Ag₃MoI₂Br₆ [C2/m, no. 12] was studied in r²SCAN+U+rVV10, where its formation enthalpy equals -0.46 eV per atom.
Within r²SCAN, Rb₃IO₄ [Imm2, no. 44] is found to have a formation enthalpy of -1.21 eV per atom.
Within r²SCAN+rVV10, BaCuBiAs [P4/nmm, no. 129] is found to have a formation enthalpy of -0.67 eV per atom.
Sc₄TaN₅ [Immm, no. 71] was studied in r²SCAN, where its formation enthalpy equals -2.03 eV per atom.
Sc₄P₃ [I4̄3d, no. 220] was studied in r²SCAN, where its formation enthalpy equals -1.46 eV per atom.
Sc₁₂Ni₆Cu [Im3̄, no. 204] was studied in r²SCAN, where its formation enthalpy equals -0.29 eV per atom.
U₄Re₇Si₆ [Im3̄m, no. 229] was studied in r²SCAN, where its formation enthalpy equals -0.48 eV per atom.
BaMg₂AgGa [I4mm, no. 107] was studied in r²SCAN, where its formation enthalpy equals -0.28 eV per atom.
Within r²SCAN, PaRuB4 [Cmmm] is found to have a formation enthalpy of -0.66 eV per atom.
Y2CuB4O10 [P21/c] was studied in r²SCAN+U, where its formation enthalpy equals -2.94 eV per atom.
Within r²SCAN+rVV10, C₄H₁₂Cl₄FeN [Pma2, no. 28] is found to have a formation enthalpy of -0.46 eV per atom.
RbHgI₃·H₂O [Cc, no. 9] was studied in r²SCAN+rVV10, where its formation enthalpy equals -0.96 eV per atom.